SevenNet-0 (machine-learned potential) gives ZnSiN2 [P-6m2] a V/N of 10.3 Å^3/atom.
LDA gives TaV2MoS6 [R3] (remark: doubtful) a V/N of 15.8 Å^3/atom.